Q: What does r²SCAN give for MgMnS8Sc4 (space group R3m)?
A: The distance to the next valence band of its spin is 0.00 eV.

Task: estimate the r²SCAN+U result for Ba2NpMoO6 (space group I4/m).
Answer: distance to the next valence band of its spin 0.06 eV

Q: What does r²SCAN+rVV10 give for ErPuRb2Te4 (space group P2/m)?
A: The distance to the next valence band of its spin is 0.09 eV.

Task: estimate the r²SCAN+rVV10 result for Na3USe4 (space group Cmmm).
Answer: distance to the next valence band of its spin 0.00 eV

Task: estimate the r²SCAN+U+rVV10 result for Rb2MnGeI6 (space group P1).
Answer: distance to the next valence band of its spin 0.08 eV

Task: estimate the r²SCAN+rVV10 result for Cl6KNaRu (space group P-31c).
Answer: distance to the next valence band of its spin 0.00 eV

Q: What does r²SCAN+U give for F7Rb3U (space group Cm)?
A: The distance to the next valence band of its spin is 0.07 eV.

Task: estimate the r²SCAN result for LaCmO2Cl2 (space group P4mm).
Answer: distance to the next valence band of its spin 0.01 eV

Q: What does r²SCAN+rVV10 give for Tl4ScPu3S8 (space group R-3m)?
A: The distance to the next valence band of its spin is 0.00 eV.

Q: What does r²SCAN+rVV10 give for CaNa2PuSe4 (space group P2/m)?
A: The distance to the next valence band of its spin is 0.04 eV.

Task: estimate the r²SCAN+rVV10 result for BaCl6PuRb (space group P-31c).
Answer: distance to the next valence band of its spin 0.00 eV and distance to the valence top of the other spin 2.54 eV

Task: estimate the r²SCAN result for BrCaEuN (space group R3m).
Answer: distance to the next valence band of its spin 0.00 eV and distance to the valence top of the other spin 2.29 eV

Q: What does r²SCAN+U give for CaCr2O14P4 (space group P1)?
A: The distance to the next valence band of its spin is 0.18 eV.

Task: estimate the r²SCAN result for ClEuO3Se (space group Pnma).
Answer: distance to the next valence band of its spin 0.00 eV

Q: What does r²SCAN+rVV10 give for Cl6Na2PuTl (space group R3)?
A: The distance to the next valence band of its spin is 0.18 eV and the distance to the valence top of the other spin is 1.62 eV.

Q: What does r²SCAN+U give for Cl2Cs2F4U (space group C2/m)?
A: The distance to the next valence band of its spin is 0.08 eV and the distance to the valence top of the other spin is 2.33 eV.